| Compound | System | Functional | Remark | Energy relative to the bulk rutile (P42/mnm) phase and free HF and H2O at 0 K [meV per cation] |
|---|---|---|---|---|
| free-standing TiO₂ in the rutile structure (P42/mnm, (100) slab, thickness = 6 cation layers) | 2×2 cell, with 1 × (O replaced by 2 F) on each face per 54 Å² cell | r2SCAN on r2SCAN+rVV10 geometries | not checked against measurements; these methods wrongly put other TiO2 phases below rutile | 124.3 |